Calculated properties

Formula, Space group, Method, E_f [eV atom⁻¹], experiment
K2Au3TlSb2, R3m, GGA-PBEsol, -0.28, -
Ga₂Ir₃La, P6/mmm, r²SCAN, -0.75, -
H₃F₆N, P1, HSE06+D3, -1.20, -
LiSbP₂Se₆, Pc, r2SCANh, -0.38, -
ordered ThSb₀.₅As₀.₅, R-3m, GGA-PBEsol, -1.15, -
beta-PbO₂, P4₂/mnm, r²SCAN, -0.96, "formation enthalpy = -277.4 kJ/mol (tetragonal, 298 K)"
Sn₂AlCuAs₄, I-4, HSE, -0.23, -
LaB₂C₄, Cmmm, r²SCAN, -0.32, -
Al₃MgY₂, R-3m, r²SCAN, -0.44, -
Pa₅SiSb₃, P6₃/mcm, r2SCAN+rVV10, -0.61, -
Th2ZnSi3, Imm2, r²SCAN, -0.65, -
CdMgCa, Pnma, r²SCAN, -0.27, -
AlYLa₂, Cmcm, r²SCAN, -0.23, -
TcV₆Si, Pm-3, r²SCAN, -0.35, -
K₅NO₆H₄, P1, HSE06+D3, -1.31, -
Zr₆N, P-31m, r²SCAN, -0.57, -
TiFeGe, F-43m, r²SCAN, -0.21, -
Ba₄Sb₂O, P4/nmm, r²SCAN, -1.79, -
CsK2P11, C2, r2SCAN+rVV10, -0.36, -
Mn₃GeTe₄, R-3m, r2SCAN+rVV10, -0.40, -
BeNa₂Cl₄, Pc, r²SCAN, -1.87, BeNa2Cl4 (phase not stated): formation enthalpy = -1.9606 eV/atom (298 K)
SrCsI₃, Cmcm, r2SCAN+rVV10, -1.91, -
TeSeO4, Ima2, r²SCAN, -0.90, -
SrTiO3, R-3c, HSE, -3.27, "SrTiO3 (cubic, Pm-3m): formation enthalpy = -1684 kJ/mol"
Mg₁₇Sr₂, R-3m, GGA-PBEsol, -0.05, -
Ga₂Pt₂Ba, I4/mmm, r²SCAN, -0.85, -
BeNaH₃, P2₁2₁2₁, HSE, -0.23, -
SiH₂, Pnma, r2SCAN+rVV10, 0.05, -
LiRbO, P2₁/m, r2SCAN+rVV10, -1.55, -
BiAsO₃, P4₁, r²SCAN, -1.31, -
ZnZrHfN, Cmcm, r²SCAN, -1.10, -
AgCO₂, P2₁/c, r2SCAN+D4, -0.85, formation enthalpy = -669 kJ/mol for Ag2C2O4